We ran r²SCAN+rVV10 on Mo1 S2 Se2 W1 (space group P-3m1) (600 K) and found that its median group velocity of heat-carrying phonons along the direction of lowest thermal conductivity is 1.4 km/s and its median phonon scattering time for heat-carrying modes in the direction of poorest heat conduction is 67 ps.
When I-Cu2WS4 (space group I-42m) (at 600 K) is calculated with r²SCAN+rVV10, the median group velocity of heat-carrying phonons along the direction of lowest thermal conductivity is 1.3 km/s and the median phonon scattering time for heat-carrying modes in the direction of poorest heat conduction is 23 ps.
We ran r²SCAN+rVV10 on Ba1 Ga2 S2 Se2 (space group Cccm) (300 K) and found that its median group speed of heat-carrying modes in the direction of best heat conduction is 1.7 km/s and its median lifetime of phonons carrying heat along the best-conducting direction is 9.0 ps.
We ran DFT (r2SCAN) on In2GeS4 (space group Pnma) (at 600 K) and found that its median group velocity of heat-carrying phonons along the direction of lowest thermal conductivity is 1.4 km/s and its median phonon scattering time for heat-carrying modes in the direction of poorest heat conduction is 14 ps.
We ran DFT (r2SCAN) on PdSe2 (space group C2/c) (at 300 K) and found that its median group speed of heat-carrying modes in the direction of best heat conduction is 1.5 km/s and its median lifetime of phonons carrying heat along the best-conducting direction is 24 ps.
We ran DFT (r2SCAN) on Sc2C (space group P-3m1) (at 600 K) and found that its median group velocity of heat-carrying phonons along the direction of lowest thermal conductivity is 4.4 km/s and its median phonon scattering time for heat-carrying modes in the direction of poorest heat conduction is 17 ps.
We ran r²SCAN+U on Mn1 O6 Se2 (space group P2₁/c) (300 K) and found that its median group speed of heat-carrying modes in the direction of best heat conduction is 2.4 km/s and its median lifetime of phonons carrying heat along the best-conducting direction is 20 ps.
We ran DFT (r2SCAN) on Tb2Te4O11 (space group C2/c) (at 600 K) and found that its median group speed of heat-carrying modes in the direction of best heat conduction is 2.0 km/s and its median lifetime of phonons carrying heat along the best-conducting direction is 4.8 ps.